Simulation summary

HgIn4P4S (R3m), (11-20) surface, 6.2 Å film by HSE06 -> calculated Eg (direct) 1.675 eV
Ca3N6W2, (101)-cut slab, ≈8-Å-thick layer with the outermost N substituted by P, indices in the ordered crystal's lattice basis by HISS -> calculated Eg (direct) 1.569 eV